Formula; Theory; Remark; Result
gas-phase reaction AsMe2(NMe2) → AsMe2 + NMe2; ωB97M(2)//PBE0-D3(BJ); not checked against measurements; bond dissociation enthalpy at 298 K 249.7 kJ/mol
dissociative ionization of gaseous WH₂Cl into WH₂ + Cl⁺ + 2 e⁻ by electron impact; CCSD(T)//ωB97X-D3(BJ); not checked against measurements; thermochemical threshold energy at 0 K 17.31 eV
gas-phase dissociative electron attachment e⁻ + WCp(CO)(NO) → W(CO)(NO) + Cp⁻; B2GP-PLYP-D3(BJ)//ωB97X-D3(BJ); "not checked against measurements; the double hybrid and the other functionals disagree; a ground state's spin is unsure; spin-contaminated"; thermochemical threshold energy at 0 K 4.12 eV
reaction TiCpCl3(g) + 21/2 SiH2Cl2(g) → TiSi2(s) + CpH(g) + 7 SiHCl3(g) + 3/2 SiCl2(g) + 13/2 H2(g); RPBE//rev-vdW-DF2; this method missed its lab check, putting depositions too far uphill; "electronic reaction energy 2.68 eV; reaction free energy with each gas at 1 bar (200 °C) 0.26 eV; reaction free energy with each gas at 1 bar (300 °C) -0.18 eV; reaction free energy with each gas at 1 bar (400 °C) -0.63 eV"